DFT results

Compound  Space group  System  Functional  Remark  Surface energy γ [J/m2]
Ir$_7$WN$_{16}$  P1, triclinic  (010)-oriented surface  r2SCAN  -  1.63
Mg$_4$Sb$_2$Te  I$\bar{4}$2d, tetragonal  (100)-oriented surface  r²SCAN+rVV10  -  0.54
GdAg$_3$Br$_6$  C2, monoclinic  (001)-oriented surface  r²SCAN+rVV10  -  0.22
Bi$_3$SbTe$_6$  P2$_1$/m, monoclinic  (10$\bar{2}$)-oriented surface  r²SCAN+rVV10  -  0.20
LaZnPb  P6$_3$/mmc, hexagonal  (10$\bar{1}$3)-oriented surface  r2SCAN  -  0.95
4H-BaMnO3  P63/mmc  (10-10) surface  r²SCAN+U  -  0.97
Ca3MgSe4  Cmmm  (100) surface  r²SCAN+rVV10  -  0.54
La$_3$CuSiS$_7$  P6$_3$, hexagonal  (10$\bar{1}$0)-oriented surface  r2SCAN  -  0.66
Cd2SnSiAs4  I-4  (114) surface  r²SCAN+rVV10  -  0.80
ruthenium tetracarbonyl (RuC$_4$O$_4$)  Ibam, orthorhombic  (110)-oriented surface  r²SCAN+rVV10  -  0.09
Nb$_2$SiC  P6$_3$/mmc, hexagonal  (10$\bar{1}$1)-oriented surface  r2SCAN  -  2.28
HfIr$_2$  I4$_1$/amd, tetragonal  (116)-oriented surface  r2SCAN  -  2.56
Gd$_3$LuTa$_{12}$O$_{36}$  Cm, monoclinic  (110)-oriented surface  r2SCAN  may be polar  1.64
LaPt$_5$Ge$_2$  Immm, orthorhombic  (103)-oriented surface  r2SCAN  -  1.13
BaPd3Tl2  P6mm  (10-11) surface  r2SCAN  -  0.83
monoclinic Gd$_2$MoO$_6$  -  (241)-oriented surface  r2SCAN  -  0.97